crystal & symmetry & theory & result \\
\hline
Ti$_{2}$VIn & P4/mmm, No. 123 & r²SCAN & max. atomic-sphere spin moment m$_{s}$ 1.53 μB \\
Y$_{3}$ScSe$_{4}$ & Cmmm, No. 65 & r²SCAN & single-crystal elastic constant C44 19.3 GPa; single-crystal elastic constant C55 90.7 GPa; single-crystal elastic constant C66 18.7 GPa \\